First-principles data

Calculations on Fe3Ir4In (Pmmm) with r2SCAN meta-GGA yield a density of states within about 0.4 eV of the Fermi energy of 0.509 states/eV per atom, a spin polarization near E_F of -55.48 % and a largest on-site spin moment of 3.397 μ_B.
Calculations on As4Ni8TiZr (Cmmm) with PW91 yield a density of states within about 0.4 eV of the Fermi energy of 0.761 states/eV per atom.